DFT results

We ran RPBE//r²SCAN+rVV10 on a neutral S atom on Si's site in bare silicon (001) wafer surface, 2×1 reconstructed (2.36 nm² cell) (remark: r2SCAN+rVV10 missed its lab check; includes a rearrangement of the surface; the reference's carrier lies at the surface, so it depends on that one's depth) and found that its E_seg(9→4), site below a dimer row, negative = favourable is -1.55 eV.